{"formula": "Sc5As4P", "sg": "I4/m", "xc": "r2SCAN", "formation enthalpy [eV atom⁻¹]": -1.61}
{"formula": "Au₂PdMg", "sg": "I-4m2", "xc": "r2SCAN", "formation enthalpy [eV atom⁻¹]": -0.50}
{"formula": "Co₂TlCsCl₆", "sg": "C2/c", "xc": "r²SCAN+U+rVV10", "formation enthalpy [eV atom⁻¹]": -1.29}
{"formula": "CaCuF4", "sg": "I41/a", "xc": "r2SCAN", "formation enthalpy [eV atom⁻¹]": -2.98}